crystal; symmetry; system; functional; remark; substitution energy E_sub [eV]
AgFeS2; I-42d; Cu substituting for Ag, 1 in 16; r²SCAN+rVV10; -; -0.30
keatite (SiO2); -; Fe-for-Si substitution (Fe(Si)) (site 1 of 2), 1/12 substitution; r²SCAN+rVV10; doubtful: it relaxed to a cell whose proportions differ from the given one's by over 8%; 6.49
delafossite CuYO2; R-3m; Hf-for-Y substitution (Hf(Y)), 1/7 substitution; PBEsol; -; 1.81
α-Sn; Fd-3m; Se substitutional (Se(Sn)), 1/32 substitution; PBEsol; -; 0.51
cubic Laves phase Cr2Ta; -; Ru-for-Cr substitution (Ru(Cr)), 1/16 substitution; optB86b-vdW; doubtful: it includes the strain energy of another functional's geometry; -0.01
GeC; P3m1; N-for-C substitution (N(C)) (site 4 of 5), 1/15 substitution; r2SCAN; -; 0.66
Zn6SeTe5; Cm; Au substituting for Zn (site 3 of 6), 1 in 18; r²SCAN+rVV10; -; 1.85
Ta3Ti5C4; Cm; B-for-C substitution (B(C)) (next to 2 Ta and 4 Ti), 1/8 substitution; PBEsol; -; 0.98
ZrPbK2Te4; P2/m; Lu-for-Zr substitution (Lu(Zr)), 1/4 substitution; MS-PBEl; doubtful: it includes the strain energy of another functional's geometry; -0.69
LiNb3O8; Cm; Pb substituting for Li, 1 in 4; LDA; doubtful: it includes the strain energy of another functional's geometry; 3.00
Sn4IrNi3La2; C222; Ga-for-Sn substitution (Ga(Sn)) (site 2 of 3), 1/12 substitution; HSE06; -; 0.08
KCaCl3; Cmcm; Bi substituting for Ca, 1 in 6; r²SCAN+D3(BJ); doubtful: it includes the strain energy of another functional's geometry; 6.46
ordered Sn0.25Ge0.1875Si0.5625; Pm; Al-for-Sn substitution (Al(Sn)) (next to 2 Si and 2 Sn), 1/8 substitution; PET-OMat-S (machine-learned potential); -; -0.05
AgTi2; I4/mmm; As-for-Ti substitution (As(Ti)), 1/18 substitution; r²SCAN+SOC; -; -1.06
CoSi4; I4/mmm; Ni substituting for Co, 1 in 5; SevenNet-0 (machine-learned potential); -; 0.62
Cd5MgSe6; R3; Te-for-Se substitution (Te(Se)) (site 2 of 4), 1/12 substitution; PBEsol+D3(BJ); doubtful: it includes the strain energy of another functional's geometry; 0.65